Ba2BiNbO6 (space group R-3), +2% biaxial strain in the (0001) plane, other dimensions held
functional: r2SCAN+D3(BJ)-ATM
remark: without LO-TO splitting
ω$_{max}$(Γ): 721 cm-1

HgGeS (space group P3m1)
functional: optB86b-vdW
remark: without LO-TO splitting
ω$_{max}$(Γ): 360 cm-1